Computed values

Formula & Space group & System & Functional & Calculated minimum direct energy gap [eV] \\
\hline
monoclinic ordered Ba$_{0.2}$Ca$_{0.8}$Te & C2/m & - & HSE12s & 2.810 \\
rhombohedral platinum(IV) selenide & R$\bar{3}$m & two-dimensional structure, 1-layer & HSE06 & 2.278 \\
tetragonal ordered ZnS$_{0.8}$Te$_{0.2}$ & I$\bar{4}$ & (100) slab, d$_{slab}$ = 8.7 Å & HISS & 3.244 \\
orthorhombic bismuth orthophosphate & Cmcm & (100) slab, d$_{slab}$ = 7.0 Å & HSE06 & 5.724 \\